[RPBE//r2SCAN+rVV10] iodine-passivated Si(100)-2×1 surface with one iodine atom on each dimer atom, etch step (*Si)2(*SiI)SiI + Cl2(g) → (*Si)2SiICl + *SiICl (Cl2 breaking the Si-Si dimer bond), simulation box with 1.18 nm² in-plane area (remark: r2SCAN+rVV10 missed its lab check on barriers; a lower path may exist; includes the strain of a crowded layer; the saddle may be that of another motion): energy barrier from the adsorbed reactants to the transition state = 2.28 eV, relative TS energy (separated reactants = 0) = 2.34 eV, reverse barrier height (from an intermediate state) = 1.15 eV, overall forward barrier (maximum energy rise between any two states in reaction order) = 2.34 eV